First-principles data

Task: estimate the PBE0 result for dolomite-type MgSn(BO₃)₂.
Answer: calculated electronic band gap 6.67 eV

Q: What does HSE06 give for LuAgOSe [P4/nmm]?
A: The calculated electronic band gap is 1.89 eV.

Q: What does HSE06 give for CsCuCdSe2 [I-4m2]?
A: The calculated electronic band gap is 2.04 eV.

Experimentally, AgFeSe2 (I-42d) has a band gap of 0.23 eV (chalcopyrite).
Task: estimate the HSE06 result for chalcopyrite AgFeSe₂ [I4̄2d].
Answer: calculated electronic band gap 1.71 eV

Task: estimate the r2SCAN result for the lanthanum tantalum oxide LaTa₂O₆ [Pmma].
Answer: calculated electronic band gap 0.00 eV

Q: What does r2SCAN give for MgSbAsO₆ [P312]?
A: The calculated electronic band gap is 3.43 eV.

Task: estimate the DD-r2SCANH with spin-orbit coupling result for KBr·2H₂O [I4̄2d].
Answer: calculated electronic band gap 7.78 eV

Q: What does r2SCANh give for Na₂LiScO₂(N₃)₂ [Cm]?
A: The calculated electronic band gap is 4.23 eV.